[transition-state theory on HSE06-D3(BJ)//r2SCAN+rVV10] amorphous SiO2 with a surface Si-CH3 density of 4.1 nm⁻², etch step (*O)2Si(CH3)2 + HF(g) + NH3(g) → (*O)2SiF(CH3) + CH4(g) + NH3(g) (HF replacing CH3, with NH3 as the proton's relay), Si center, neighbors before reaction O (1.64 Å), O (1.65 Å), C (1.84 Å) and C (1.85 Å), scission of the 1.84 Å bond, 1.45 nm² cell (remark: r2SCAN+rVV10 missed its lab check on barriers; a higher saddle may lie on the way; may include the release of crowding strain; one patch of a glass that a learned potential made; one site of one small amorphous model): log base 10 of the per-second reaction rate constant of the adsorbed species at 25 °C = -17.2, log base 10 of the per-second reaction rate constant of the adsorbed species at 250 °C = -4.9, log base 10 of the per-second reaction rate constant of the adsorbed species at 600 °C = 1.5
[transition-state theory on HSE06-D3(BJ)//r2SCAN+rVV10 with a CCSD(T) cluster correction] Si(111):H, reaction GeH3SiH3(g) + H* → SiH3* + GeH4(g) (exchange with a surface group; the molecule's Si atom gives one of its own H atoms to the leaving group, and takes the surface's) at a surface Si atom, lateral cell size 1.15 nm² (remark: not checked against measurements): base-10 log of the elementary-step rate constant, in s⁻¹, from the adsorbed initial state at 800 °C = 2.9
[transition-state theory on r2SCAN+rVV10] amorphous Si3N4 surface terminated with 4.3 NH2 and 4.3 NH per nm², etch step (*N)2(*NH)SiF + HF(g) + H2O(g) → (*N)(*NH)SiF2 + *NH + H2O(g) (HF breaking the Si-N back bond (to *N), with H2O as the proton's relay), Si site, starting coordination 1 F (1.61 Å) + 3 N (1.70, 1.78, 1.82 Å), rupture of the 1.78 Å bond, lateral cell area 1.16 nm² (remark: this method missed its lab check on barriers; a lower path may exist; its edge-sharing tetrahedra may be unusually reactive; one patch of a glass that a learned potential made; one site of one small amorphous model; the surface is metastable, as it has a lower form): log base 10 of the per-second reaction rate constant of the adsorbed species at 25 °C = -16.2, log base 10 of the per-second reaction rate constant of the adsorbed species at 250 °C = -3.9, log base 10 of the per-second reaction rate constant of the adsorbed species at 600 °C = 2.6
[transition-state theory on rev-vdW-DF2//r2SCAN+rVV10] (2×1)-reconstructed Ge(100) surface with each dimer atom capped by a single H, etch step (*Ge)2(*GeH)GeH + HCl(g) → (*Ge)2GeHCl + *GeH2 (HCl breaking the Ge-Ge dimer bond), 1.28 nm² slab model (remark: r2SCAN+rVV10 missed its lab check on barriers; a lower path may exist): log base 10 of the per-second reaction rate constant of the adsorbed species at 25 °C = -8.4, log base 10 of the per-second reaction rate constant of the adsorbed species at 250 °C = 0.4
[transition-state theory on r2SCAN+rVV10] otherwise clean (10-10)-oriented AlN surface, reaction Ga(C2H5)3(g) + NH2* → NH(Ga(C2H5)2)* + C2H6(g) (exchange with a surface group; the two bonds swap partners) at a surface Al atom, next to an H-covered N atom, in-plane cell area 1.23 nm² (remark: not checked against measurements; crowded by its periodic images): log10[k(1100 °C)/s⁻¹], starting from the adsorbed state = 7.0, log10[k(1350 °C)/s⁻¹], starting from the adsorbed state = 7.9, log10[k(1600 °C)/s⁻¹], starting from the adsorbed state = 8.7